Computed values

At the rev-vdW-DF2//r2SCAN+rVV10 level, EtOH adsorbed on Si(100)-(2×1), with one H on each dimer atom (coverage 0.85 per nm², intact) (remark: not checked against measurements) shows an adsorption energy (negative if bound) of -0.30 eV.